{"compound": "Cl segregated at the Σ3 (112)[1-10] symmetric tilt grain boundary in fcc Cu", "system": "one solute atom per 0.63 nm²", "method": "RPBE", "remark": "the same calculation in r2SCAN missed its lab check", "segregation energy at the most stable site, relative to a substitutional site in bulk Cu (negative = favorable segregation) [eV]": -0.55}